First-principles data

## hexagonal Zn4MgAg (space group P-6, #174)
rVV10 results
density of states N(E) averaged over approximately E_F ± 0.4 eV: 0.259 states/eV per atom

## Hg2Sn2Bi3As (space group C2)
TASK results
density of states N(E) averaged over approximately E_F ± 0.4 eV: 0.089 states/eV per atom